Simulation summary

When a dilute Hf impurity in Nb3B4 in Immm is calculated with r²SCAN, the heat of solution of Hf is -1.88 eV, the heat of solution of Hf at saturation is 0.07 eV and the change of volume by one atom of Hf is 1.9 Å³.